{"formula": "perovskite SrTiO3 with 4 Ba for Sr in 8 formula units", "case": "one quasi-random cell, (001) film at -1% biaxial strain, space group P42mc, pseudocubic axes a ≤ b, single domain at 0 K and fixed strain", "xc": "DFT (PBEsol)", "remark": "the same calculation in r2SCAN+rVV10 missed its lab check; for one orientation of the dopants; the cell is polar, so this may be a frozen ferroelectric's response; omits the quantum motion that keeps real SrTiO3 non-polar", "permittivity between fields of ±1 MV/cm (normal to the film)": 40.6, "polarization induced by 1 MV/cm (normal to the film, in the stiffer sense) [μC/cm²]": 3.22, "energy density stored at 1 MV/cm (normal to the film, in the stiffer sense) [J/cm³]": 1.56}
{"formula": "underdense amorphous InGaZnO4 of density 5.24 g/cm³", "case": "O atom (bonded to 1 Ga and 2 Zn; 3.37 Å from the defect) at interstitial H (charge -1; as a hydroxyl; nearest metals Ga at 2.5 Å, Ga at 2.7 Å, In at 2.7 Å, Ga at 3.3 Å and Zn at 3.3 Å)", "xc": "LAK on r²SCAN geometries", "remark": "such values missed their lab check; a learned potential made the glass; metals trap two of the electrons, and in HSE06 such forms are almost never as stable as charge +1; includes a lasting rearrangement of the glass", "quadrupole coupling C_Q of ¹⁷O [MHz]": 4.61}
{"formula": "gas-phase formation of the bare Rh⁺ ion via e⁻ + Rh(N2) → Rh⁺ + N2 + 2e⁻", "xc": "CCSD(T)//ωB97X-D3(BJ)", "remark": "not checked against measurements; an atom's spin-orbit lowering may be too small", "thermochemical threshold energy at 0 K [eV]": 8.26}
{"formula": "gas-phase dissociative ionization e⁻ + HNEt2 → CH3CH2NHCH2⁺ + CH3 + 2 e⁻", "case": "parent molecule: diethylamine", "xc": "ωB97M-V//ωB97X-D3(BJ)", "thermochemical threshold energy at 0 K [eV]": 9.14}
{"formula": "Ir", "sg": "Fm-3m, cubic", "case": "Cu impurity", "xc": "r2SCAN meta-GGA", "remark": "this method missed its lab check on differences between solutes", "equilibrium activation energy of diffusion by vacancies, from its most stable site [eV]": 4.00}
{"formula": "a Si dangling bond (backed by two O and one Si) near the interface of SiO2 on Si(001) (model 2)", "case": "0.9 Å into the amorphous SiO2 from interface 1, total charge 0, reaction: Si-H → H in one of that atom's back bonds", "xc": "RPBE", "remark": "one path at one site in one model; the bonds that change differ from those named; the same calculation in HSE06 missed its lab check", "forward barrier [eV]": 2.38, "reverse barrier [eV]": 1.12, "reaction energy (final less initial state) [eV]": 1.25}
{"formula": "Rh(111) with an adatom", "case": "reaction RhCl2* + PMe3(g) → RhCl2(PMe3)* at the added Rh atom (originally bonded to 3 Rh), 1.55 nm² cell", "xc": "r²SCAN+rVV10", "remark": "not checked against measurements; a state may be metastable; its electronic state is in doubt; r2SCAN+rVV10's magnetism here may be an artefact", "reaction energy of the ligand's uptake [eV]": -2.39}
{"formula": "initially bare Al(110), after adsorbing 17.8 S per nm²", "case": "reaction S(g) → S(surface), 0.90 nm² cell", "xc": "rev-vdW-DF2//r²SCAN+rVV10", "remark": "r2SCAN+rVV10 missed its lab check; a rebuilt layer, which a real surface needn't reach", "mean reaction energy (from zero up to this coverage) [eV]": -5.02}
{"formula": "Cl interstitial in an amorphous In-Zn mixed oxide (In:Zn = 1:1 by moles of metal)", "case": "Fermi level at the conduction band minimum, against ½Cl2", "xc": "DD-PBE0", "remark": "a learned potential made the glass; not checked against measurements", "standard deviation over sites of the formation energy (charge -1) [eV]": 0.34}
{"formula": "amorphous HfO2 with 6.7×10¹⁴ OH/cm²", "case": "reaction O-H* + HfCp(NMe2)3 → O-Hf(C5H5)(NMe2)2* + HNMe2 (HfCp(NMe2)3 = (cyclopentadienyl)tris(dimethylamido)hafnium) at a full inhibitor layer of methanesulfonic acid (bound by MeSO3H + OH* → CH3SO3* + H2O; 4.2 per nm²), 1.19 nm² cell, gas at 10 Pa", "xc": "transition-state theory on r²SCAN+rVV10", "remark": "not checked against measurements; a higher saddle may lie on the way; a product has no bond to the surface, and might desorb; a surface atom is drawn up, over an unknown barrier; an unconfirmed saddle; one patch of a glass that a learned potential made; with estimated vibrations", "log10 of the net rate per site in s⁻¹, ignoring competing reactions (150 °C)": -29.5, "log10 of the net rate per site in s⁻¹, ignoring competing reactions (250 °C)": -25.2, "log10 of the net rate per site in s⁻¹, ignoring competing reactions (350 °C)": -22.3}
{"formula": "LaAl2Ge2", "sg": "P-3m1, trigonal", "case": "r2SCAN structure", "xc": "HSE06 hybrid DFT", "mean Fermi velocity [×10⁵ m/s]": 8.12}
{"formula": "elementary step CH3NCH* + O* → CH3NC* + OH* on Cu(111)", "xc": "rev-vdW-DF2", "C-H distance in the transition state (breaking bond) [Å]": 1.28, "H-O distance in the transition state (forming bond) [Å]": 1.33, "magnitude of the transition state's imaginary frequency (rigid slab) [cm-1]": 1096, "net Bader charge on the adsorbate in the transition state [e]": -0.77, "zero-point correction to the forward barrier [eV]": -0.15}
{"formula": "anatase TiO2", "sg": "I41/amd", "case": "Mg on Ti's site next to interstitial H, in its lowest form at each charge", "xc": "HSE06 hybrid DFT", "remark": "not checked against measurements", "relaxation volume (charge -1, Fermi level at the valence band top) [Å³]": 5.3, "relaxation volume (charge -1, Fermi level at the conduction band bottom) [Å³]": 5.5, "slope of the formation energy with tensile biaxial strain in the (001) plane (charge -1, Fermi level at the valence band top) [meV/%]": -161, "slope of the formation energy with tensile strain under uniaxial stress along [100] (charge -1, Fermi level at the valence band top, minimum over orientations) [meV/%]": -92, "slope of the formation energy with tensile strain under uniaxial stress along [100] (charge -1, Fermi level at the valence band top, maximum over orientations) [meV/%]": -36}
{"formula": "I2 adsorbed on silanol-terminated α-cristobalite SiO2(101), 4.9 single (non-geminal) silanols per nm²", "case": "coverage 0.61 per nm², intact", "xc": "r²SCAN+rVV10", "net Bader charge on the adsorbate [e]": 0.02, "vacuum level shift on adsorption [eV]": -0.04}
{"formula": "AlSb", "sg": "F-43m", "case": "interstitial N", "xc": "DD-RSH-CAM", "distance from the N atom to its nearest neighbour, Al (charge +1) [Å]": 1.81, "distance from the N atom to its nearest neighbour, Al (charge 0) [Å]": 1.80, "distance from the N atom to its nearest neighbour, Al (charge -1) [Å]": 1.77, "distance from the N atom to its nearest neighbour, Al (charge -3) [Å]": 1.90}
{"formula": "gaseous FeI2⁻", "case": "anion of: iron diiodide", "xc": "ωB97M-V//ωB97X-D3(BJ)", "ground-state spin multiplicity": 4}
{"formula": "sapphire (Al2O3)", "case": "substitutional calcium on the aluminum site", "xc": "r2SCAN meta-GGA", "unpaired electrons (charge 0)": 1, "unpaired electrons (charge -1)": 0.0}
{"formula": "calcium- and silicon-codoped wurtzite GaN, with 4.17% and 4.17% of cation sites occupied, respectively", "case": "stress-free, one quasi-random Ga44Ca2Si2N48 cell", "xc": "HSE06 hybrid DFT", "remark": "not checked against measurements", "electromechanical coupling kt² [%]": 1.8}
{"formula": "amorphous In-Ga-Zn-O (In:Ga:Zn = 3:1:2)", "case": "In atom (bonded to 5 O; 2.68 Å from the defect) at an O vacancy holding one H (charge -1; as H on metal; the missing O was bonded to 3 In; nearest metals In at 1.5 Å, In at 2.2 Å, Ga at 2.5 Å, In at 2.7 Å and In at 3.5 Å)", "xc": "HSE06 on r²SCAN geometries", "remark": "such values missed their lab check, which had only other elements; a learned potential made the glass; it may ionize in a larger cell; metals trap two of the electrons, and in HSE06 such forms are almost never as stable as charge +1; includes a lasting rearrangement of the glass", "quadrupole coupling C_Q of ¹¹⁵In [MHz]": -233}
{"formula": "Ta(NMe2)5 adsorbed on bare AlN(10-10)", "case": "coverage 0.59 per nm², intact", "xc": "ωB97M-V//r²SCAN+rVV10", "remark": "not checked against measurements; partly dissociated, with a bond stretched by over 18%; at best metastable, as a reacted form is lower in r2SCAN+rVV10", "adsorption energy (negative if bound) [eV]": -3.48}
{"formula": "wurtzite GaN doped with Hf (18.8% of cation sites), charge-compensated by cation vacancies (6.25% of cation sites)", "case": "stress-free, one quasi-random Ga36Hf9N48 cell, single domain", "xc": "DFT-LDA", "remark": "not checked against measurements", "elastic constant C11 [GPa]": 281, "elastic constant C12 [GPa]": 129, "elastic constant C13 [GPa]": 110, "elastic constant C33 [GPa]": 205, "elastic constant C44 [GPa]": 73}
{"formula": "polar orthorhombic ZrO2 (space group 29) with cation-site Gd at 6.25% and compensating O vacancies on 1.56% of the O sublattice", "case": "clamped to the polar phase's (001) plane at -1% biaxial strain, in its own lowest orientation, one quasi-random Zr30Gd2O63 cell", "xc": "r²SCAN+rVV10", "effective coordination number of Gd": 6.9, "mean bond length of Gd [Å]": 2.317, "effective coordination number of Zr": 6.6, "mean bond length of Zr [Å]": 2.136, "effective coordination number of O": 3.4, "mean bond length of O [Å]": 2.141}
{"formula": "free pair of neutral boron and chromium atoms", "case": "lowest electronic state found, relative to the separate atoms", "xc": "scalar-relativistic r²SCAN", "remark": "not checked against measurements", "interaction energy (0.8 Å apart) [eV]": 52.54, "interaction energy (0.9 Å apart) [eV]": 29.82, "interaction energy (1 Å apart) [eV]": 17.13, "interaction energy (1.1 Å apart) [eV]": 9.894, "interaction energy (1.2 Å apart) [eV]": 5.552, "interaction energy (1.3 Å apart) [eV]": 2.830}
{"formula": "tetragonal (P42/nmc) ZrO2 with Yb on 18.8% of the cation sites and compensating vacancies on 4.69% of the O sites", "case": "stress-free, one quasi-random Zr26Yb6O61 cell", "xc": "DFT (PBEsol)", "remark": "the same calculation in r2SCAN+rVV10 missed its lab check; nearer to cubic than to tetragonal", "mean static permittivity (at fixed strain)": 35.4, "lowest principal static permittivity (at fixed strain)": 32.2, "middle principal static permittivity (at fixed strain)": 34.5, "highest principal static permittivity (at fixed strain)": 39.5}